Computed values

## BaMg2Ag2 (I4/mmm)
HSE06 results
calculated band gap: 0.0 eV

## Ag1 K1 Po1 (#129)
M06-SX results
calculated smallest direct gap: 0.738 eV

## La1 O2 (#2)
PET-MAD-S 1.6 (machine-learned potential) results
lowest optical phonon at the zone centre (negative if imaginary): 34.82 cm⁻¹

## Al1 In1 S3 (#36)
LDA results
volume: 21 Å³/atom